Calculations on Mg5Pd3 (I4/mcm) with DFT (r2SCAN) yield a colour CIELAB (L*) of 87, a colour CIELAB (a*) of 0.00, a colour CIELAB (b*) of 12 and a colour CIELAB (C*) of 12.
With DFT (r2SCAN), we obtain for YMg4Au (P-62m) a colour CIELAB (L*) of 84, a colour CIELAB (a*) of 0.00, a colour CIELAB (b*) of 2 and a colour CIELAB (C*) of 2.